Calculated properties

Formula; Space group; System; experimental value; Functional; Remark; Calculated band gap [eV]
cubic perovskite CsHgCl₃; -; -; -; hybrid DFT (HSE06); doubtful; 0.7
InGaAl4N5As; Cm; -; -; hybrid DFT (HSE06); -; 0.0
Li₃Ga; Fm3̄m; on the lattice of Li3Au; -; hybrid DFT (HSE06); -; 0.0
Ga₂AlSb₃; C222; -; -; TASK; -; 1.1
In₃Bi₃S₂Se₂Te₅; Cm; -; -; HSE06+D3(BJ); -; 0.6
zirconium monosulfide; P4/nmm; -; ZrS (NaCl type, Fm-3m): band gap 0 eV (a metal, no gap); DFT (r2SCAN); -; 0.0
LaCrSi₂; Cmcm; -; -; hybrid DFT (HSE06); not the ground state; 0.0
Cd₃Zn₂S₄Te; R3m; -; -; r²SCAN0; -; 2.1